Calculated properties

PrYCu$_{2}$O$_{4}$ in P$\bar{3}$m1; r2SCAN; effective mass of holes in the a–b plane: 4.0 m0; m*$_{h}$,∥c: 3.1 m0
Sr$_{2}$OsN$_{4}$ in P2$_{1}$/m; r2SCAN; b-axis hole effective mass: 1.6 m0; hole mass m$_{h}$ at 7 degrees from [101]: 6.5 m0; hole mass m$_{h}$ at 5 degrees from [10$\bar{1}$]: 9.4 m0